First-principles data

Formula  Symmetry  Theory  Compression modulus [GPa]
monoclinic NaLaZnCd$_{3}$P$_{4}$  #6  PET-MAD-S 1.6 (machine-learned potential)  59
Ta4SiC3  Pm-3m  MACE-MPA-0 (machine-learned potential)  310
trigonal MnSiSb$_{2}$  #156  PET-OMat-S (machine-learned potential)  35
rhombohedral SbNbN$_{2}$Cl$_{2}$  #160  PBE+D3(BJ)  45
rhombohedral ordered InSe$_{0.5}$S$_{0.5}$  #160  PBE+D3(BJ)  28
PtAu3Bi2Sn2  P3m1  PET-MAD-S 1.6 (machine-learned potential)  82
monoclinic CsRbBi$_{2}$F$_{8}$  #10  GGA-PBEsol  48
monoclinic Pt$_{2}$Pd$_{6}$SiGe$_{7}$  #8  PET-OMat-S (machine-learned potential)  129
cubic ordered Sn$_{0.625}$Si$_{0.375}$  #215  optB88-vdW  49
orthorhombic Mg$_{3}$CuAg$_{4}$  #21  PET-OMAD-S (machine-learned potential)  80
trigonal AuCuSn$_{2}$  #164  PET-OMat-S (machine-learned potential)  74
InAl4GaN6  Cm  GGA-PBEsol  186